Calculated properties

crystal & space group & theory & mean distance between the sulfur site and the 2 closest atoms [Å] \\
\hline
C6H4Br2O2S & Pc & HSE06+D3 & 1.712 \\